DFT results

[r2SCAN-D4//ωB97X-D3(BJ)] the gas-phase dissociative ionization e⁻ + Mo(C2H4)(CO)2 → Mo(C2H4)(CO)⁺ + CO + 2 e⁻ (remark: not checked against measurements; a ground state's spin is unsure): thermochemical threshold at 0 K = 9.10 eV
[r2SCAN on r2SCAN+rVV10 geometries] SiOCN glass (H atomic fraction 11%, model stoichiometry Si40O40N18C10H14), reaction Si-O + NH3 → Si-NH2 + H-O of one molecule with one Si-O bond, lowest found in a search over such bonds (remark: the same calculation in r2SCAN+rVV10 missed its lab check on reaction energies; the glass is a bond-switching model): E(product) − E(empty glass) − E(free molecule) = -0.72 eV
[transition-state theory on optB88-vdW//r2SCAN+rVV10] a-SiO2 slab with 4.1 surface OH per nm², reaction Ru(tmm)(CO)3 → Ru(tmm)(CO)2* + CO (Ru(tmm)(CO)3 = tricarbonyl(trimethylenemethane)ruthenium) at a full inhibitor layer of (tert-butyl)(dimethylamino)dimethylsilane (bound by SiMe2(tBu)(NMe2) + H* → SiC6H15* + C2H7N; 2.1 per nm²), 1.45 nm² cell, gas at 10 Pa (remark: not checked against measurements; from a constrained structure, not a true saddle; one patch of a glass that a learned potential made; the slab has a lower form; with estimated vibrations): log10(r_net / s⁻¹) per site at 150 °C, competing reactions neglected = -17.3, log10(r_net / s⁻¹) per site at 250 °C, competing reactions neglected = -14.3, log10(r_net / s⁻¹) per site at 350 °C, competing reactions neglected = -12.2
[r²SCAN] La_Al in the Ru(0001)/a-Al2O3/Ru(0001) stack, 2.8 Å from the electrode's outer plane at interface 1, at a site bonded to 3 O + 2 Ru, 10.5×10¹³ per cm² (remark: one site in one model; the defect moves or rebonds away from this site; includes another atom's leaving its site; not checked against measurements): formation energy at the electrode's Fermi level (against double hcp La and fcc Al) = -0.33 eV
[r2SCAN with semicore states] amorphous mixed oxide of indium, gallium and zinc in the atomic proportions 1:2:1, Ga atom (bonded to 4 O at 1.82 to 1.89 Å), defect-free, quenched sample 3 (remark: such values missed their lab check; a learned potential made the glass): NQCC C_Q for Ga-71 = 39.7 MHz
[PBE0-D3(BJ)] gaseous [Ti(NCO)4]2: shortest center-to-ligand Ti-N distance = 1.869 Å, upper end of the range of central Ti to ligand N distances = 2.181 Å, q(Ti) of the central atom, IAO = 1.47 e, Bader charge of the central Ti atom = 2.31 e, M···M distance (M = central atom) = 3.400 Å
[ωB97X-D3(BJ)] prereaction complex for the ligand exchange MoO2F2(g) + Al(CH3)2Cl(g) → MoO2ClF(g) + Al(CH3)2F(g), singlet: molybdenum–fluorine distance for the bond that the reaction cleaves = 1.85 Å, MBO of the Mo–F bond that breaks in the reaction = 0.86, aluminum–chlorine distance for the bond that the reaction cleaves = 2.32 Å, MBO of the Al–Cl bond that breaks in the reaction = 0.53, separation of the molybdenum and chlorine atoms between which the reaction forms a bond = 2.52 Å, molybdenum-chlorine bond order from Mayer analysis for the bond that the reaction forms = 0.66
[HSE06 on r2SCAN+rVV10 geometries] superlattice of alternating (111) layers of perovskite SrTiO3 and LaScO3, 3 and 1 cation planes in turn, stress-free (remark: not checked against measurements): E_form from 0.75 perovskite-type SrTiO3 and 0.25 perovskite-type LaScO3 = 25.3 meV per formula unit
[ωB97M-V/C-PCM//B3LYP-D4] the aqueous cleavage of the Si-Br bond of Si(SiH3)3-Br (a cluster model of silicon after a halogen's etch) by HF, 2 further explicit waters, etchant at 1 mol/L, associative path (remark: this method missed its lab check): Gibbs free energy of association of the separated reactants into the reactant complex at 25 °C = 32.0 kJ/mol, Gibbs free energy of the first transition state (Si-F bond formation and H transfer) relative to the separated reactants at 25 °C = 41.8 kJ/mol, relative Gibbs energy of the intermediate adduct (25 °C, separated reactants taken as zero) = 24.6 kJ/mol, ΔG(separated reactants → TS2) for Si–Br bond cleavage with transfer of hydrogen at 25 °C = 58.8 kJ/mol, Gibbs free energy of the product complex relative to the separated reactants at 25 °C = 11.4 kJ/mol
[r2SCAN-D4//ωB97X-D3(BJ)] gas-phase dissociative ionization e⁻ + TiCl4(NCMe) → TiCl4 + MeCN⁺ + 2 e⁻, NCMe: acetonitrile (remark: not checked against measurements): thermochemical threshold at 0 K = 12.07 eV
[LAK on r2SCAN geometries] hexagonal SiC (4H, P6₃mc) with 3.0×10²¹ In atoms/cm³ occupying 6.25% of the Si positions, periodic array of neutral dopants, site beside 4 C (hexagonal), at the undoped r2SCAN lattice, site symmetry 3m, no spin-orbit coupling (remark: not checked against measurements; another form is close in energy, and other methods may prefer it; its carriers are neither clearly free nor bound; the valence band edge is ill-defined): calculated average energy above E_v of the dopant-induced gap band in the minority-spin channel = 0.43 eV, calculated lower edge of the minority-spin impurity band in the gap relative to the VBM = -0.18 eV, calculated E_top − E_VBM of the minority-spin in-gap impurity band = 0.85 eV, filling fraction of the minority-spin dopant-induced band in the bandgap = 37 %, projection of the spin-down (minority) in-gap impurity band onto the In atom = 22 %, fraction of the minority-spin in-gap impurity band localized on the nearest neighbors of In = 54 %
[rev-vdW-DF2 on r2SCAN+rVV10 geometries] a-SiOC (9 at.% C, H-free, Si42C10O64 supercell), one triplet O2 molecule (remark: not checked against measurements; the glass is a bond-switching model; the search can miss sites where the gas takes an electron or reacts): E(host + gas) − E(host) − E(free gas) at the most stable site (median of 5 cells) = -0.25 eV
[B2GP-PLYP-D3(BJ)//ωB97X-D3(BJ)] gas-phase dissociative electron attachment e⁻ + SiH2MeCl → SiHMeCl + H⁻ (remark: not checked against measurements): thermochemical threshold at 0 K = 3.34 eV
[optB88-vdW//rev-vdW-DF2] reaction C2H6* → 2 CH3* on N-terminated ε-TaN(10-11) (remark: the same calculation in rev-vdW-DF2 missed its lab check): activation barrier relative to the adsorbed reactant = 1.80 eV, transition-state level on the energy profile, with the gas-phase reactant as zero = 1.18 eV
[HSE06 (partly with r2SCAN force constants) + T-matrix and Boltzmann transport] rutile GeO2 in P42/mnm, substitutional C on the O site, neutral, averaged over directions (remark: the same calculation in r2SCAN missed its lab check; the change in the bonds probably reaches beyond the atoms calculated): defect concentration giving Δκ_L/κ_L,0 = −10% at 300 K = 7.5e+19 per cm³
[HSE06] monoclinic HfO2 in P21/c, Cr on Hf's site, charge +1, spin 1/2, about C1 symmetry, nucleus: Hf with 7 O at 2.02 to 2.25 Å, 3.1 Å from the atom with the most spin: spin-up minus spin-down electron count in the atom's Voronoi cell = 0.005 electrons, s-projected spin magnetization within the atom's PAW sphere = 0.001 electrons, atomic p spin population ρ_p (PAW sphere) = 0.001 electrons, atomic d spin population ρ_d (PAW sphere) = 0.003 electrons
[r2SCAN + Landauer transport] bicrystal of bcc Mo with interstitial O at the asymmetric Σ33 33.6° boundary (-2 -13 5)∥(-3 -3 2), site ranked 28 of 90 from the most stable by a learned potential, 0.72 solute atoms per nm² (remark: this method missed its lab check on pure metals' clean boundaries): solute contribution to the specific grain boundary resistance = 0.036 fΩ m², areal resistance = 0.874 fΩ m², mean reflection coefficient for electrons arriving from the (-2 -13 5) grain = 51.8 %, mean reflection coefficient for electrons arriving from the (-3 -3 2) grain = 51.1 %, Landauer G/A = 0.5891 ×10¹⁵ S/m²
[RPBE] S substituting for Mo at the metastable form of the coincidence interface of tetragonal MoSi2(110) with O-terminated α-quartz SiO2(0001), one solute atom per 1.59 nm², matched at 9:7 surface cells, rotated by 19°, SiO2 strained by 4.4% and 4% (remark: not checked against measurements; an idealized interface, with no sites tried inside the SiO2; the partner has distorted; the clean interface may be only metastable; the solute relaxes over 1 Å off that site): energy change on moving the solute from a substitutional site in bulk MoSi2 to the most stable segregation site = -6.12 eV
[DD-RSH-CAM] α-Ga2O3 in R-3c, substitutional P on the O site: nearest-neighbor P-O distance (charge state +7) = 1.51 Å, off-centre displacement of the P atom at charge +7 = 2.27 Å, nearest-neighbor P-O distance (charge state +5) = 1.52 Å, off-centre displacement of the P atom at charge +5 = 1.42 Å, nearest-neighbor P-O distance (charge state +4) = 1.58 Å, off-centre displacement of the P atom at charge +4 = 1.41 Å
[r2SCAN+rVV10] cobalt-doped ZrO2, monoclinic P21/c polymorph, 6.25% cation-site substitution, 3.12% of O sites vacant as compensation, stress-free, one quasi-random Zr30Co2O62 cell: Born effective charge Z* of Co (average) = 2.24 e, Born effective charge Z* of Zr (average) = 5.26 e, Born effective charge Z* of O (average) = -2.62 e
[rev-vdW-DF2] HfS2 (top)/ZrS2 (bottom) bilayer with antiparallel alignment and AbC BaC stacking, sites lettered from the bottom, anions in capitals, strained to a common lattice (remark: not checked against measurements): calculated bandgap = 1.0 eV
[ωB97M-V//r2SCAN+rVV10] trisilylamine adsorbed on fluorinated α-Al2O3(0001), with 15.3 bridging F per nm², coverage 0.73 per nm², intact (remark: not checked against measurements): E_ads (negative for stable adsorption) = -0.45 eV
[HSE06 on r2SCAN+rVV10 geometries] Hf0.5Zr0.5O2:Pb (Pca2₁, 6.25% cation-site substitution, 3.12% of O sites vacant for charge balance), stress-free, one quasi-random Hf15Zr15Pb2O62 cell (remark: not checked against measurements): calculated bandgap (counting any defect levels) = 4.0 eV
[optB88-vdW//rev-vdW-DF2] the reaction Al(dmap)Cl2* → AlCl2* + dmap* on Al/Ni-terminated NiAl(110), dmap: 1-dimethylamino-2-propoxide (remark: this method puts whole depositions too far uphill; an adsorbate has partly split): ΔE_rxn (species adsorbed separately) = 0.85 eV
[harmonic transition-state theory on r2SCAN+rVV10//rev-vdW-DF2] RhCl(CO)2* → Rh(CO)2* + Cl* on Rh(111) precovered with 6.0 Cl/nm², 1.01 nm² cell (remark: the same calculation in rev-vdW-DF2 missed its lab check on clean surfaces' barriers; any barrier to entering the layer is left out; no saddle, and the path may rise further; the slab's lower magnetic state isn't used; may be too fast, as any rise to the separated fragments isn't counted): log10(reaction probability per collision from the gas) at 300 °C, site blocking by the layer ignored = -4.0
[ωB97X-D3(BJ)] gaseous BF3(NHMe2), name: (dimethylamine)trifluoroboron: boron–fluorine distance (centre to ligand) = 1.380 Å, interatomic distance d(B-N) = 1.662 Å, min ∠F-B-F = 113 deg, largest F–B–F bond angle = 114 deg, smallest F–B–N bond angle = 105 deg, largest F–B–N bond angle = 106 deg
[CCSD(T)//ωB97X-D3(BJ)] loss of H⁻ from TaHCl4 on gas-phase electron attachment to leave neutral TaCl4 (remark: not checked against measurements): thermochemical threshold at 0 K = 1.76 eV
[HSE06 on r2SCAN geometries] amorphous Ga-Zn oxide (Ga:Zn = 1:1), H atom (neighbours Zn at 1.78 Å (which has 3 O), Zn at 1.80 Å (3 O); nearest O at 2.45 and 2.48 Å; H at 1.52 Å) at an O vacancy holding two H (charge +1; as two H on metals; the missing O was bonded to 2 Ga and 1 Zn; nearest metals Ga at 2.0 Å, Zn at 2.0 Å, Ga at 2.4 Å, Zn at 3.1 Å and Ga at 3.2 Å) (remark: a learned potential made the glass; the structure isn't a minimum in HSE06; this form is never the stable one in HSE06): s-projected atomic spin population (PAW sphere) = 0.122 electrons
[ωB97M-V//ωB97X-D3(BJ)] gaseous HfS2, name: hafnium disulfide: contribution of sulfur 3p atomic orbitals to the molecular orbital that loses an electron on vertical ionization = 93 %, contribution of hafnium 5d atomic orbitals to the molecular orbital that loses an electron on vertical ionization = 4 %, rms radius of the orbital vacated by ionization without geometry relaxation = 2.2 Å
[DD-PBE0 on HSE06 geometries] Si-I, Fe interstitial, charge 0, spin 1, about Td symmetry, nucleus: Si with 4 Si at 2.36 Å, 6.09 Å from the atom with the most spin, mean of 24 alike (remark: the isotropic part lacks core polarization): ²⁹Si isotropic hyperfine coupling constant = 0.61 MHz, anisotropic ²⁹Si hyperfine constant b (A∥ = a + 2b) = -0.20 MHz
[r2SCAN+rVV10] ZrO2:Ga (Pca2₁, 12.5% cation-site substitution, 3.12% of O sites vacant for charge balance), stress-free, one quasi-random Zr28Ga4O62 cell (remark: the polar phase is strongly distorted): cell volume per cation = 33.68 Å3, average anion off-centring along the polar direction, relative to the fluorite sites = 0.176 Å
[DD-RSH-CAM] cubic AlP, Si interstitial (remark: the guest may have taken a host atom's site): nearest-neighbor Si-P distance (charge state +4) = 2.26 Å